{"formula": "anatase TiO2 with 5 Ge for Ti in 8 formula units", "case": "one quasi-random cell, stress-free", "xc": "DFT (PBEsol)", "remark": "the same calculation in r2SCAN+rVV10 missed its lab check; these methods wrongly put other TiO2 phases below rutile", "energy with the rutile phase taken as zero [meV per formula unit]": 87.2}
{"formula": "α-PbO2-type TiO2 with 4 Ga for Ti and 4 Ta for Ti in 8 formula units", "case": "lowest arrangement found, stress-free", "xc": "r²SCAN+rVV10", "remark": "this method missed its lab check; these methods wrongly put other TiO2 phases below rutile; the α-PbO2-type cell's phonons weren't tested", "energy with the rutile phase taken as zero [meV per formula unit]": -106.8}
{"formula": "α-PbO2-type TiO2 with 6 Hf for Ti in 8 formula units", "case": "one quasi-random cell, stress-free", "xc": "DFT-LDA", "remark": "the same calculation in r2SCAN+rVV10 missed its lab check; these methods wrongly put other TiO2 phases below rutile; the α-PbO2-type cell's phonons weren't tested", "energy with the rutile phase taken as zero [meV per formula unit]": -73.9}
{"formula": "anatase TiO2:Sc,Ta (1 Sc and 1 Ta at Ti sites, 16-formula-unit cell)", "case": "stress-free, lowest-energy arrangement identified", "xc": "r²SCAN+rVV10", "remark": "this method missed its lab check; these methods wrongly put other TiO2 phases below rutile", "energy with the rutile phase taken as zero [meV per formula unit]": 4.0}